Simulation summary

Formula & Symmetry & System & Method & Remark & Heat of formation [eV per atom] & observed \\
\hline
CoAgCu2 & C2/m & - & DFT (PBE) & - & 0.25 & - \\
BiScO$_{3}$ & R3c & - & WC & doubtful: it includes the strain energy of another functional's geometry & -2.42 & - \\
Hf$_{3}$Ta$_{3}$Al$_{2}$C$_{4}$ & P3m1 & - & r2SCAN meta-GGA & - & -0.80 & - \\
V3SSe2Te3 & - & sheet & MACE-MPA-0 (machine-learned potential) & doubtful: it includes the strain energy of another functional's geometry & -0.55 & - \\
Lu$_{2}$Ge$_{2}$O$_{5}$ & P$\bar{3}$m1 & - & rev-vdW-DF2 & - & -2.30 & - \\
SrAsNO$_{2}$ & P4/mmm & - & DFT-LDA & - & -1.60 & - \\
Ni3AgInBi & P3m1 & - & DFT (PBEsol) & - & 0.05 & - \\
SnMoTe4 & P-6m2 & - & DFT-LDA & - & -0.05 & - \\
TiTaSeTe$_{3}$ & P3m1 & - & rev-vdW-DF2 & - & -0.57 & - \\
ordered Hf$_{0.5}$Zr$_{0.5}$Cl$_{4}$ & P2 & - & MACE-MPA-0+D3(BJ) (machine-learned potential) & - & -2.04 & - \\
HfW2TiO8 & P2/m & - & PW91 & doubtful: it includes the strain energy of another functional's geometry & -2.55 & - \\
CaCuOTe & Cmcm & - & revTPSS & doubtful: it includes the strain energy of another functional's geometry & -1.25 & - \\
MgSc$_{6}$HfO$_{12}$ & C2 & - & SevenNet-l3i5 (machine-learned potential) & - & -3.28 & - \\
TaReS$_{4}$ & P$\bar{6}$m2 & - & DFT-LDA & doubtful: it includes the strain energy of another functional's geometry & -0.86 & - \\
monoclinic ZrO$_{2}$ & - & - & DFT-LDA & doubtful: it includes the strain energy of another functional's geometry & -3.83 & formation enthalpy = -261.5 kcal/mol (monoclinic, 298 K) \\
Ti$_{2}$ScAlO$_{6}$ & P4/mmm & - & MACE-MPA-0 (machine-learned potential) & - & -2.25 & - \\
Cd4S3Te & Cm & - & PET-MAD-S 1.6 (machine-learned potential) & - & -0.73 & - \\
ScB$_{5}$N$_{6}$ & P$\bar{6}$m2 & - & PET-OMAD-S (machine-learned potential) & doubtful: it includes the strain energy of another functional's geometry & -0.22 & - \\
NbMoCr$_{2}$Al$_{2}$C$_{2}$ & P3m1 & - & AM05 & doubtful: it includes the strain energy of another functional's geometry & -0.27 & - \\
TiHfCN & P4/mmm & - & LAK & - & -1.46 & - \\
Mg$_{4}$ScNbO$_{8}$ & I$\bar{4}$ & - & SevenNet-l3i5 (machine-learned potential) & - & -2.69 & - \\
In$_{2}$GaAlO$_{6}$ & R3 & - & PBE+D3(BJ) & doubtful: it includes the strain energy of another functional's geometry & -2.01 & - \\
ordered W$_{0.5}$Mo$_{0.5}$S$_{3}$ & P4/mmm & - & r2SCAN meta-GGA & - & -0.04 & - \\
ZrSe2 & Pca21 & - & DFT-LDA & doubtful: it includes the strain energy of another functional's geometry & -1.26 & - \\
CuO & P6$_{3}$mc & - & MACE-MPA-0 (machine-learned potential) & doubtful: it includes the strain energy of another functional's geometry & -0.56 & CuO (monoclinic, C2/c): formation enthalpy = -157.3 kJ/mol \\
beta-Sn$_{3}$N$_{4}$ & - & - & PET-OMAD-S (machine-learned potential) & - & 0.20 & - \\
Ti4GeSi & P-6m2 & - & PET-OMat-S (machine-learned potential) & - & -0.60 & - \\
RbWN2F & P4/mmm & - & r2SCAN meta-GGA & - & -0.89 & - \\
WReS$_{3}$Se & P3m1 & - & MACE-MPA-0 (machine-learned potential) & doubtful: it includes the strain energy of another functional's geometry & -0.49 & - \\
RbKTe$_{3}$ & Cmc2$_{1}$ & - & r2SCAN meta-GGA & - & -0.87 & - \\
ZrSSe & P3m1 & - & optB88-vdW & - & -1.59 & - \\
BaCaCu$_{2}$O$_{4}$ & Amm2 & - & MACE-MPA-0 (machine-learned potential) & - & -1.77 & - \\